Simulation summary

Q: What does DFT-r2SCAN give for H$_{2}$IrY$_{2}$ (space group I4/mmm) (remark: the magnetic order is undecided)?
A: The magnetic moment per atom is 0.0 μ_B/atom.

Q: What does DFT-r2SCAN give for ordered Na$_{0.5}$Li$_{2.5}$As (space group P4/nmm)?
A: The magnetic moment per atom is 0.0 μ_B/atom.

Q: What does DFT-r2SCAN give for Ag$_{2}$Cl$_{5}$KNa$_{2}$ (space group I4/mmm)?
A: The magnetic moment per atom is 0.0 μ_B/atom.

Q: What does DFT-r2SCAN give for rock-salt thorium monoselenide?
A: The magnetic moment per atom is 0.0 μ_B/atom.

Q: What does r2SCAN+rVV10 give for theta-copper dialuminide?
A: The magnetic moment per atom is 0.0 μ_B/atom.

Task: estimate the r2SCAN+rVV10 result for Cd$_{2}$Se$_{4}$Sn (space group I$\bar{4}$).
Answer: magnetic moment per atom 0.0 μ_B/atom

Task: estimate the DFT-r2SCAN result for CdZr$_{2}$ (space group I4/mmm).
Answer: magnetic moment per atom 0.0 μ_B/atom

Task: estimate the HSE06+D3 result for I$_{3}$Li$_{6}$N (space group R$\bar{3}$).
Answer: magnetic moment per atom 0.0 μ_B/atom

Q: What does DFT-r2SCAN give for K3BaMgSn (space group Cmcm)?
A: The magnetic moment per atom is 0.0 μ_B/atom.

Q: What does DFT-r2SCAN give for FMgNZn (space group R$\bar{3}$m)?
A: The magnetic moment per atom is 0.0 μ_B/atom.

Q: What does DFT-r2SCAN give for Ge$_{3}$Y$_{4}$ (space group I$\bar{4}$3d)?
A: The magnetic moment per atom is 0.0 μ_B/atom.

Q: What does DFT-r2SCAN give for K$_{2}$Mo$_{3}$O$_{12}$Th (space group C2/c)?
A: The magnetic moment per atom is 0.0 μ_B/atom.

Task: estimate the DFT-r2SCAN result for ordered LiMgHg$_{2.5}$Cd$_{0.5}$ (space group P4/mmm).
Answer: magnetic moment per atom 0.0 μ_B/atom

Task: estimate the DFT-r2SCAN result for KTa3O5F6 (space group P-62m).
Answer: magnetic moment per atom 0.0 μ_B/atom

Q: What does rev-vdW-DF2 give for Br$_{6}$HgPb$_{2}$ (space group P$\bar{1}$)?
A: The magnetic moment per atom is 0.0 μ_B/atom.

Q: What does r2SCAN+rVV10 give for F$_{4}$GeSr (space group P4/nmm)?
A: The magnetic moment per atom is 0.0 μ_B/atom.